Computed values

an independent-particle absorption spectrum (r2SCAN, shifted to HSE06+D3's gap) predicts that cinnabar cadmium(II) telluride [P3121, #152] has a calculated energy of the absorption threshold above the fundamental gap of 0.39 eV.

anisotropic Eliashberg theory in r2SCAN predicts that LaRh2B2 [Fddd, #70] (spin-orbit: if heavy) has an anisotropic Eliashberg T_c (r2SCAN, with any spin-orbit correction) of 1.0 K.

DFT-r2SCAN gives Nb4C3S [P63/mmc, #194] a shear modulus of elasticity of 151 GPa and a Young modulus of 378 GPa.

B3LYP predicts that titanium(IV) oxide (TiO2) [C2/m, #12] has a magnetic moment per atom of 0.00 Bohr magnetons per atom.

r2SCAN+rVV10 gives Mg2CdSb2 [P42/nmc, #137] (temperature: 300) a r2SCAN-BTE phonon thermal conductivity at 300 K, maximised over all directions of 1.39 W/(m K), a directionally averaged lattice thermal conductivity κ_l at 300 K for a monoisotopic composition (Peierls–Boltzmann equation, r2SCAN) of 1.32 W/(m K), a four-phonon (4ph) share of scattering among the phonons responsible for heat transport at 300 K from the Peierls–Boltzmann equation in r2SCAN of 16.9 %, a phonon MFP at 50% of cumulative κ_L at 300 K from the Boltzmann transport equation with r2SCAN of 39.0 nm, a lattice thermal conductivity along the a axis at 300 K from the Boltzmann transport equation with r2SCAN of 1.39 W/(m K) and a lattice thermal conductivity along the b axis at 300 K (BTE, r2SCAN) of 1.39 W/(m K).

linear response in r2SCAN gives LaBi2 [C2/m, #12] an e-ph coupling parameter λ from the r²SCAN meta-GGA of 0.46.

DFT-r2SCAN predicts that Ba2Mg17 [R-3m, #166] has a bandwidth of hyperbolic dispersion of 0.00 eV, a C* (CIE L*C*h) of 0.0, a CIELAB lightness of 91, a colour coordinate a* of 0.00, a b* of 0.0 and a smallest principal value of ħω_p of 3.16 eV.

r2SCAN, with independent particles predicts that BaIr4Ge4 [I4/m, #87] has a k (film, λ = 193 nm) of 1.75, a real part of the film's complex refractive index at 193 nm of 2.05 and a film thickness required to reach an optical density of 3 at 193 nm of 60 nm.